Calculated properties

AgMg2GaTe4 (I-42m), interstitial Se by r2SCAN+rVV10, against HSE06's band edges → E_C − E_D 1.93 eV, energy of the defect's acceptor level (E_VBM = 0) 1.87 eV, min(E_T − E_V, E_C − E_T) for the deepest defect level 0.31 eV
Sc3RhO6 (R-3), interstitial Rh (Rh_{i}) by r2SCAN, against HSE06's band edges → E_C − E_D 1.95 eV, energy of the defect's acceptor level (E_VBM = 0) 1.90 eV, min(E_T − E_V, E_C − E_T) for the deepest defect level 1.90 eV
zinc-blende MgSe (F-43m), Bi on Mg's site by r2SCAN+rVV10, against HSE06's band edges → E_C − E_D 1.15 eV, energy of the defect's acceptor level (E_VBM = 0) 3.16 eV, min(E_T − E_V, E_C − E_T) for the deepest defect level 1.15 eV
La3BiO7 (Cmcm), O vacancy by r2SCAN, against HSE06's band edges → E_C − E_D 1.23 eV, min(E_T − E_V, E_C − E_T) for the deepest defect level 1.23 eV
CdIn4As4S (R3m), P interstitial (P_{i}) by r2SCAN+rVV10, against HSE06's band edges → E_C − E_D 0.20 eV, energy of the defect's acceptor level (E_VBM = 0) 0.27 eV, min(E_T − E_V, E_C − E_T) for the deepest defect level 0.20 eV
ordered AgInSe1.5S0.5 (C2), Na interstitial (Na_{i}) by a hydrogen-like model (on r2SCAN+rVV10's band mass) (remark: a hydrogen-like estimate) → E_C − E_D 0.01 eV, min(E_T − E_V, E_C − E_T) for the deepest defect level 0.01 eV
ordered CdSnSb0.5As1.5 (C2), Br interstitial (Br_{i}) by a hydrogen-like model (on r2SCAN+rVV10's band mass) (remark: a hydrogen-like estimate) → E_C − E_D 0.00 eV, min(E_T − E_V, E_C − E_T) for the deepest defect level 0.00 eV
ZrSi2O6 (C2/c), interstitial Co by r2SCAN, against HSE06's band edges → E_C − E_D 1.08 eV, energy of the defect's acceptor level (E_VBM = 0) 5.71 eV, min(E_T − E_V, E_C − E_T) for the deepest defect level 3.14 eV
ZnIn4P4S (R3m), Na interstitial (Na_{i}) by a hydrogen-like model (on r2SCAN's band mass) (remark: a hydrogen-like estimate) → E_C − E_D 0.01 eV, min(E_T − E_V, E_C − E_T) for the deepest defect level 0.01 eV
Ba2Y2O5 (C2/m), N atom occupying an O lattice site (N_{O}) by r2SCAN, against HSE06's band edges → E_C − E_D 3.09 eV, N defect level depth (deepest level) 1.83 eV, energy of the defect's acceptor level (E_VBM = 0) 2.52 eV
YSc2N3 (P-3m1), Cu interstitial (Cu_{i}) by a hydrogen-like model (on r2SCAN's band mass) (remark: a hydrogen-like estimate) → E_C − E_D 0.00 eV, min(E_T − E_V, E_C − E_T) for the deepest defect level 0.00 eV
Zr3SnO8 (P-43m), Cl interstitial (Cl_{i}) by r2SCAN, against HSE06's band edges → E_C − E_D 3.66 eV, energy of the defect's acceptor level (E_VBM = 0) 2.11 eV, min(E_T − E_V, E_C − E_T) for the deepest defect level 2.11 eV
CaSiP2 (P41212), Co atom occupying a Si lattice site (Co_{Si}) by r2SCAN, against HSE06's band edges → E_C − E_D 1.19 eV, energy of the defect's acceptor level (E_VBM = 0) 0.90 eV, min(E_T − E_V, E_C − E_T) for the deepest defect level 0.82 eV
bismuth triselenide (Bi2Se3) (C2/m), Ag interstitial (Ag_{i}) by a hydrogen-like model (on r2SCAN+rVV10's band mass) (remark: a hydrogen-like estimate) → E_C − E_D 0.00 eV
scheelite-type ScVO4 (I41/a), Zr on V's site by r2SCAN, against HSE06's band edges → E_C − E_D 3.22 eV, energy of the defect's acceptor level (E_VBM = 0) 0.86 eV, min(E_T − E_V, E_C − E_T) for the deepest defect level 0.86 eV
Cu2ZnSiSe2S2 (C2), Nb atom occupying a Cu lattice site (Nb_{Cu}) by r2SCAN, against HSE06's band edges → E_C − E_D 0.57 eV, energy of the defect's acceptor level (E_VBM = 0) 1.85 eV, peak emission energy E_em of the defect 0.86 eV